## H3PO4-aided aqueous reaction of water with the SiO2 model cluster Si(OSiH3)2(OH)-OH that breaks the Si–O bond, 3 added explicit waters, c(etchant) = 1 mol/L, along the associative path
LC-ωPBE-D3(BJ)/SMD//B3LYP-D4 results
remark: this method missed its lab check
G(reactant complex) − G(separated reactants) at 25 °C: 9.7 kJ mol⁻¹
Gibbs energy of activation Δ‡G for TS1 measured from the isolated reactants (formation of the Si-O bond, 25 °C): 71.2 kJ mol⁻¹
ΔG(separated reactants → intermediate adduct) at 25 °C: 68.5 kJ mol⁻¹
Gibbs free energy ΔG at 25 °C of the second transition state, involving cleavage of the Si–O bond and 2 hydrogen transfers, referenced to infinitely separated reactants: 74.8 kJ mol⁻¹
ΔG of the product complex vs. separated reactants (25 °C): 25.9 kJ mol⁻¹

## one C atom on a suspended h-BN monolayer with a B-centred tetravacancy (the B and its three nearest neighbours removed)
HSE06-D3(BJ) on r2SCAN+rVV10 geometries results
remark: r2SCAN+rVV10 missed the one such barrier measured; bonds of the sheet break open; the top is no saddle, but the path's highest minimum; only between two bound sites, not for getting free; leaving the opening costs more; partly strain, at r2SCAN+rVV10's lattice constant
barrier to cross the sheet from the site where it first adsorbs: 0.00 eV

## amorphous In-Ga oxide (In:Ga = 1:1), O atom (bonded to 1 In and 2 Ga; 3.63 Å from the defect) at an O vacancy holding one H (charge -1; as H on metal; the missing O was bonded to 1 In and 2 Ga; nearest metals Ga at 1.7 Å, In at 2.0 Å, Ga at 3.0 Å, Ga at 3.5 Å and Ga at 3.5 Å)
LAK on r2SCAN geometries results
remark: such values missed their lab check; a learned potential made the glass; it may ionize in a larger cell; metals trap two of the electrons, and in HSE06 such forms are almost never as stable as charge +1; includes a lasting rearrangement of the glass
NQCC C_Q for ¹⁷O: 4.19 MHz

## amorphous In-Ga-Zn oxide (In:Ga:Zn = 2:1:1), O atom (of a hydroxyl; neighbours In at 2.12 Å (which has 6 O), In at 2.12 Å (6 O); H at 0.966 Å; 0.97 Å from the defect) at interstitial H (charge +1; as a hydroxyl; nearest metals In at 2.5 Å, In at 2.5 Å, Ga at 2.5 Å, Ga at 2.5 Å and In at 2.9 Å), 1 eV broadening, energy scale calibrated to ZnO's measured peak
LAK with a full core hole on r2SCAN geometries results
remark: such values missed their lab check; a learned potential made the glass
O K-edge absorption onset at a cross section of 0.25 Mb: 533.74 eV
centroid energy of the O K-edge absorption spectrum between 528 and 548 eV: 539.31 eV
location of the 1st of 3 maxima in the O K-edge absorption cross-section: 535.6 eV
O K-edge absorption peak energy (2nd of 3 peaks): 539.7 eV
O K-edge absorption peak energy (3rd of 3 peaks): 541.3 eV

## hydroxylated α-Al2O3(0001) (15.3 bridging OH/nm²), surface O atom (bonded to H and Al, and to Ga of the adsorbate; donating 2 H bonds to O; 0.2 Å above the adsorbate-free surface's top heavy atom) beside intact adsorbed GaBr3, adsorbed at a surface density of 0.73 × 10¹⁴ per cm²
PBEsol ΔSCF on r2SCAN+rVV10 geometries results
remark: its lab check passed, but had no case like this
binding energy E_b of the oxygen 1s level with respect to the vacuum level of the surface without adsorbates (calibrated to one measured line): 536.51 eV
ΔE_B(O 1s) relative to the substrate line: 2.17 eV

## uncoated RuO2(110) substrate, ordered monolayer of the carboxylic acid C9H18O2 (R-COOH → RCOO* + H*, R = octyl, H* on a surface anion), grafting density 2.55 molecules/nm², 1 per simulation cell
r2SCAN+rVV10 on rev-vdW-DF2 geometries results
remark: this kind of calculation missed its lab check; r2SCAN+rVV10's magnetism here may be an artefact; such changes were mostly too negative; without spin, though the layer may be magnetic
work function difference (coated minus uncoated): -1.02 eV

## magnesium cluster of 3 atoms on Ru(0001) precovered with a complete H layer in fcc threefold hollows, minimum-energy surface-parallel geometry
r2SCAN+rVV10 results
r_min(Mg-Mg) within the cluster: 2.95 angstrom
shortest distance to a surface H atom: 2.04 angstrom
Σm_Hirshfeld over the cluster atoms (spin only): 0.0 μB
binding energy of the cluster to the surface, relative to the free cluster in the same frozen geometry (positive if bound): 5.11 eV

## 6-layer stack of BN in Ab Bc Ab Bc Ca Ab stacking, bottom-up stacking notation, uppercase anions
rev-vdW-DF2 results
remark: not checked against measurements
theoretical energy band gap: 4.02 eV

## H-terminated diamond(100)-(2×1), one H per dimer atom, etch step (*C)2(*CH)CH + CF3(g) → (*C)2(*CH)C• + CHF3(g) (CF3• taking H), lateral cell size: 1.01 nm²
r2SCAN+rVV10 results
out-of-plane dipole change per cell at the transition state (relative to the surface before reaction, positive outwards): -0.34 e Å
change in outward dipole moment per cell after the reaction step and removal of any gaseous product, relative to the surface before the step: -0.08 e Å

## free-standing rutile (P42/mnm) SnO2(110) slab with 6 cation layers, p(2×1), clean surfaces, 1 substitutional Zn at Sn sites with 1 O vacancy per 43 Å² cell, dopants in the surface cation layer
LDA on r2SCAN+rVV10 geometries results
remark: not checked against measurements
solution energy (taking up wurtzite ZnO and giving off rutile SnO2): 0.575 eV per Zn
change in vacuum-level discontinuity on dopant incorporation (surface near the dopants minus remote surface): -0.59 eV

## aqueous oxidation of the Si-H bond of Si-H on the dimer of a nine-atom cage cut from Si(100) and capped with H (a cluster model of silicon) by H2O2 with NH3, 3 extra explicit H2O, preassociated etchant at 1 mol/L, multistep oxidation
ωB97M-V/SMD//B3LYP-D4 results
remark: this method missed its lab check
G(reactant complex) − G(separated reactants) at 25 °C: 26.9 kJ mol⁻¹
Gibbs energy of activation Δ‡G for TS1 measured from the isolated reactants (formation of the Si-O bond, 25 °C): 65.7 kJ mol⁻¹
ΔG(separated reactants → intermediate adduct) at 25 °C: 53.2 kJ mol⁻¹
ΔG of the product complex vs. separated reactants (25 °C): -377.8 kJ mol⁻¹

## N diffusion along the Rh(111)/Ta-terminated WC-type TaN(0001) coincidence interface, 16:13 surface unit cells, twist angle 13.9°, in-plane strain in TaN of 1.5% and 1.5%
r2SCAN results
remark: this method missed its lab check; an idealized interface
energy of substitutional N above the most favourable N configuration there: 1.19 eV
E(N_i) − E(most stable N state there): 0.00 eV

## gas-phase dissociative ionization e⁻ + MnEt(CO)4 → Mn(CO)4 + C2H5⁺ + 2 e⁻
r2SCAN-D4//ωB97X-D3(BJ) results
remark: not checked against measurements; a ground state's spin is unsure
thermodynamic threshold energy at 0 K: 10.77 eV

## tetragonal strontium titanium oxide, Cr replacing Ti (Cr_Ti), M_tot = 1 μ_B at q = +1, M_tot = 2 μ_B at q = 0
r2SCAN results
remark: depends on the cell's size; may include a distortion of the host itself; such energies were too low in their lab check
photon energy of vertical emission on electron capture at charge +1, if radiative: 0.58 eV
vertical photoionization energy for hole emission from charge state +1: 1.72 eV

## zinc-blende InSb (space group F-43m), Pt on In's site
DD-RSH-CAM results
remark: this charge state isn't settled
Pt–Sb nearest-neighbour bond length for charge +1: 2.57 angstrom
Pt displacement from the ideal lattice site, charge state +1: 0.13 angstrom

## amorphous Al2O3 between Mo(110) electrodes, Al atom (bonded to 5 O at 1.80 to 1.99 Å; 5.0 Å into the amorphous Al2O3 from the electrode's outer plane) in a stack
LAK ΔSCF on r2SCAN geometries results
remark: atoms' shifts narrowly missed their lab check; one small model of the interface; the stack has a lower, rebuilt form; the oxide's binding energies are probably too high
Fermi-level-referenced Al 2p binding energy (calibrated with one measured line): 75.52 eV